DFT results

Within r²SCAN, Sn3Ru4Zr [#139] is found to have a n(Zr 4d) per atom summed over filled states of 2.9, a mean energy of the filled zirconium 4d states measured from the Fermi level of -3.48 eV, a n(Ru 4d) per atom summed over filled states of 7.6, a mean energy of the filled ruthenium 4d states measured from the Fermi level of -2.91 eV, a n(Sn 5s) per atom summed over filled states of 1.2 and a mean energy of the filled tin 5s states measured from the Fermi level of -9.23 eV.
LaHSe [P63/mmc] was studied in r²SCAN, where its n(La 5d) per atom summed over filled states equals 1.9, its n(La 4f) per atom summed over filled states equals 0.2, its La 4f-band center vs. VBM (occupied states) equals -0.82 eV, its n(H 1s) per atom summed over filled states equals 1.1, its H 1s-band center vs. VBM (occupied states) equals -1.63 eV and its n(Se 4p) per atom summed over filled states equals 4.6.
Within r²SCAN, CoYBN [#129] is found to have a n(N 2p) per atom summed over filled states of 4.1 and a mean energy of the filled nitrogen 2p states measured from the Fermi level of -4.35 eV.
Bi4Rh2Ba3 [#12] was studied in r²SCAN+rVV10, where its n(Bi 6p) per atom summed over filled states equals 3.9 and its mean energy of the filled bismuth 6p states measured from the Fermi level equals -2.57 eV.
Sn2CuNi [#51] was studied in r²SCAN, where its n(Ni 3d) per atom summed over filled states equals 9.0, its mean energy of the filled nickel 3d states measured from the Fermi level equals -2.10 eV, its n(Cu 3d) per atom summed over filled states equals 9.7, its mean energy of the filled copper 3d states measured from the Fermi level equals -3.24 eV, its n(Sn 5s) per atom summed over filled states equals 1.6 and its mean energy of the filled tin 5s states measured from the Fermi level equals -7.22 eV.
Within r²SCAN, Ir2Sc7Te2 [#44] is found to have a n(Sc 3d) per atom summed over filled states of 1.8, a mean energy of the filled scandium 3d states measured from the Fermi level of -1.94 eV, a n(Ir 5d) per atom summed over filled states of 8.1, a mean energy of the filled iridium 5d states measured from the Fermi level of -2.90 eV, a n(Te 5s) per atom summed over filled states of 1.7 and a mean energy of the filled tellurium 5s states measured from the Fermi level of -12.50 eV.
Ni2CaSi3 [#63] was studied in r²SCAN, where its n(Ni 3d) per atom summed over filled states equals 8.9, its mean energy of the filled nickel 3d states measured from the Fermi level equals -3.17 eV, its n(Si 3p) per atom summed over filled states equals 3.2 and its mean energy of the filled silicon 3p states measured from the Fermi level equals -4.80 eV.
MoCeO4Cl [#14] was studied in r²SCAN+U, where its n(O 2p) per atom summed over filled states equals 4.7, its O 2p-band center vs. VBM (occupied states) equals -4.40 eV, its n(Cl 3p) per atom summed over filled states equals 5.5 and its Cl 3p-band center vs. VBM (occupied states) equals -3.05 eV.
Within r²SCAN, Zn2MgTeO6 [#15] is found to have a n(Zn 3d) per atom summed over filled states of 9.9, a Zn 3d-band center vs. VBM (occupied states) of -4.00 eV, a n(Te 5s) per atom summed over filled states of 0.7, a Te 5s-band center vs. VBM (occupied states) of -9.49 eV, a n(Te 5p) per atom summed over filled states of 1.2 and a Te 5p-band center vs. VBM (occupied states) of -5.37 eV.
SnTl4Se3 [#140] was studied in r²SCAN+rVV10, where its n(Se 4p) per atom summed over filled states equals 4.5 and its mean energy of the filled selenium 4p states measured from the Fermi level equals -2.48 eV.
Within r²SCAN, PdRhNi2Si2 [#99] is found to have a n(Ni 3d) per atom summed over filled states of 8.9, a mean energy of the filled nickel 3d states measured from the Fermi level of -2.23 eV, a n(Rh 4d) per atom summed over filled states of 8.5, a mean energy of the filled rhodium 4d states measured from the Fermi level of -2.61 eV, a n(Pd 4d) per atom summed over filled states of 9.3 and a mean energy of the filled palladium 4d states measured from the Fermi level of -3.78 eV.
Within r²SCAN+U, CrMnAsO6 [#102] is found to have a n(Mn 3d) per atom summed over filled states of 4.8, a Mn 3d-band center vs. VBM (occupied states) of -4.92 eV, a n(Cr 3d) per atom summed over filled states of 4.0, a Cr 3d-band center vs. VBM (occupied states) of -2.46 eV, a n(As 4s) per atom summed over filled states of 0.6 and an As 4s-band center vs. VBM (occupied states) of -10.69 eV.
Within r²SCAN+rVV10, SrPbIn2I6 [R3] is found to have a n(Pb 6s) per atom summed over filled states of 2.0, a Pb 6s-band center vs. VBM (occupied states) of -7.53 eV, a n(Pb 6p) per atom summed over filled states of 1.5, a n(In 5s) per atom summed over filled states of 2.0, an In 5s-band center vs. VBM (occupied states) of -2.68 eV and a n(In 5p) per atom summed over filled states of 1.0.
Within r²SCAN, K2Zr2O5 [Pnna] is found to have a n(K 3p) per atom summed over filled states of 6.0, a K 3p-band center vs. VBM (occupied states) of -11.96 eV, a n(Zr 4d) per atom summed over filled states of 1.8, a Zr 4d-band center vs. VBM (occupied states) of -2.51 eV, a n(O 2p) per atom summed over filled states of 5.0 and an O 2p-band center vs. VBM (occupied states) of -1.50 eV.
CeCo4B4-type Rh4LuB4 was studied in r²SCAN, where its n(B 2p) per atom summed over filled states equals 2.4 and its mean energy of the filled boron 2p states measured from the Fermi level equals -4.89 eV.
Within r²SCAN, ZrAgSi2O7 [#5] is found to have a n(O 2p) per atom summed over filled states of 5.1 and an O 2p-band center vs. VBM (occupied states) of -2.83 eV.
Rh2MoV [#123] was studied in r²SCAN, where its n(V 3d) per atom summed over filled states equals 3.8, its mean energy of the filled vanadium 3d states measured from the Fermi level equals -1.82 eV, its n(Mo 4d) per atom summed over filled states equals 5.2, its mean energy of the filled molybdenum 4d states measured from the Fermi level equals -2.71 eV, its n(Rh 4d) per atom summed over filled states equals 8.2 and its mean energy of the filled rhodium 4d states measured from the Fermi level equals -3.17 eV.
Within r²SCAN, Mn2La2Si2N [#12] is found to have a n(Si 3p) per atom summed over filled states of 3.1, a mean energy of the filled silicon 3p states measured from the Fermi level of -2.57 eV, a n(N 2p) per atom summed over filled states of 4.1 and a mean energy of the filled nitrogen 2p states measured from the Fermi level of -3.92 eV.
In3Ag2Y3 [#189] was studied in r²SCAN, where its n(Y 4d) per atom summed over filled states equals 2.1, its mean energy of the filled yttrium 4d states measured from the Fermi level equals -2.05 eV, its n(Ag 4d) per atom summed over filled states equals 9.7, its mean energy of the filled silver 4d states measured from the Fermi level equals -5.54 eV, its n(In 5s) per atom summed over filled states equals 1.2 and its mean energy of the filled indium 5s states measured from the Fermi level equals -5.67 eV.
C18H18Cl2F4N2Pd [P-1] was studied in r²SCAN+rVV10, where its n(N 2p) per atom summed over filled states equals 3.6, its N 2p-band center vs. VBM (occupied states) equals -5.30 eV, its n(H 1s) per atom summed over filled states equals 0.6, its H 1s-band center vs. VBM (occupied states) equals -5.49 eV, its n(Pd 4d) per atom summed over filled states equals 8.7 and its Pd 4d-band center vs. VBM (occupied states) equals -1.51 eV.
Within r²SCAN, ScZrTiIn [P4/nmm] is found to have a n(In 5s) per atom summed over filled states of 1.2, a mean energy of the filled indium 5s states measured from the Fermi level of -6.18 eV, a n(In 5p) per atom summed over filled states of 2.7 and a mean energy of the filled indium 5p states measured from the Fermi level of -2.31 eV.
Within r²SCAN, CrRbP2O5S2 [#5] is found to have a n(Rb 4p) per atom summed over filled states of 6.0, a Rb 4p-band center vs. VBM (occupied states) of -9.68 eV, a n(Cr 3d) per atom summed over filled states of 4.2, a Cr 3d-band center vs. VBM (occupied states) of -1.74 eV, a n(P 3p) per atom summed over filled states of 1.2 and a P 3p-band center vs. VBM (occupied states) of -6.04 eV.
InScMnTe3 [#62] was studied in r²SCAN+rVV10, where its n(Mn 3d) per atom summed over filled states equals 5.4, its Mn 3d-band center vs. VBM (occupied states) equals -3.52 eV, its n(Sc 3d) per atom summed over filled states equals 1.7, its Sc 3d-band center vs. VBM (occupied states) equals -2.32 eV, its n(In 5s) per atom summed over filled states equals 1.9 and its In 5s-band center vs. VBM (occupied states) equals -3.52 eV.
Within r²SCAN, CsP3O8 [#147] is found to have a n(Cs 5p) per atom summed over filled states of 6.0, a Cs 5p-band center vs. VBM (occupied states) of -5.30 eV, a n(P 3p) per atom summed over filled states of 1.1, a P 3p-band center vs. VBM (occupied states) of -6.78 eV, a n(O 2p) per atom summed over filled states of 5.0 and an O 2p-band center vs. VBM (occupied states) of -3.03 eV.